First-principles data

Within r2SCAN+rVV10, the etch step (*O)3SiF + H2O(g) → (*O)2SiF(OH) + *OH (H2O breaking the Si-O back bond; biaxially strained by -4%) on SiO2(101) surface in the α-cristobalite phase with a silanol number of 4.9 OH/nm² (single silanols) (simulation cell of 1.50 nm²) is found to have a Si-O distance at the transition state (a bond that the reaction forms) of 1.80 Å, a O-H distance at the transition state (a bond that the reaction forms) of 1.32 Å, a O-H distance at the transition state (a bond that the reaction breaks) of 1.13 Å, a Si-O distance at the transition state (a bond that the reaction breaks) of 2.00 Å and a lower bound on the transition state's imaginary frequency of 734 cm-1.